Simulation summary

formula, space group, system, functional, result, experiment
Sn3N4, I-43d, -, PBEsol, bulk modulus 76 GPa, "Sn3N4 (γ, spinel, Fd-3m): bulk modulus = 149 GPa (equation of state)"
CrWN2, Pmm2, "+2% strain along the [010] axis, no transverse cell relaxation", PW91, density of states within about 0.2 eV of the Fermi level 0.654 states/eV per atom; mean Fermi velocity 3.271 10⁵ m/s, -
Ni4GaAl7, R3m, -, MACE-MPA-0 (machine-learned potential), lowest optical phonon at the zone centre (negative if imaginary) 72.11 cm⁻¹, -
MgVAsO6, Cm, [001] axis strained uniaxially by -0.75%, PBEsol, "energy relative to the unstrained cell 0.256 meV/atom; uniaxial stress, positive in tension -0.672 GPa", -